Calculations on AlH(CH3)2* → Al(CH3)2* + H* on I-precovered Al/Sc-terminated Al3Sc(111) (5.2 I/nm²) (1.16 nm² of surface per periodic cell) with rev-vdW-DF2 yield a breaking Al-H bond distance at the TS of 1.95 Å, an imaginary frequency of the transition state (magnitude, rigid slab) of 78 cm⁻¹, a q_ads(TS), net Bader charge of -0.19 e and a ZPE correction to the forward barrier of -0.02 eV.